Calculated properties

r2SCAN meta-GGA predicts that substitutional Fe on the Zn site in rhombohedral indium gallium zinc oxide (space group R3m, No. 160) (ordered model, charge +1, 5 unpaired electrons) has an on-site force constant of Fe along the softest direction of 17.1 eV/Å², an intermediate principal on-site spring constant k_mid of iron of 19.0 eV/Å² and a maximum principal value of the onsite force-constant tensor Φii of the iron atom of 19.0 eV/Å². DFT (PBEsol) predicts that Fe on C's site in 4H-SiC (space group P63mc) (4H polytype, quasi-cubic (k) C site, charge +2, 2 unpaired electrons, Fe relaxed off the site) (remark: from a small supercell, whose images affect the defect strongly; rough, as it relaxed to another structure than r2SCAN's; that move may be an artifact of one k-point; sensitive to a small gap between the defect's levels) has an on-site force constant of Fe along the softest direction of 14.4 eV/Å², an intermediate principal on-site spring constant k_mid of iron of 21.4 eV/Å² and a maximum principal value of the onsite force-constant tensor Φii of the iron atom of 21.7 eV/Å².